Computed values

1. SnO2 (tetragonal, P42/mnm) with 2.08% S occupancy of the O site (1.1×10²¹ cm⁻³), periodic array of neutral dopants, at the undoped r2SCAN lattice, site symmetry m, no spin-orbit coupling: TASK on r2SCAN geometries (remark: not checked against measurements; another form is close in energy, and other methods may prefer it; the valence band edge is ill-defined) theoretical mean energy of the S p level in the gap (above the valence band edge) 0.36 eV, theoretical bottom of the S p level in the gap (above the valence band edge) 0.33 eV, theoretical top of the S p level in the gap (above the valence band edge) 0.39 eV, filling fraction of the gap level with S p character 100 %, share on S of the S p level in the gap 46 %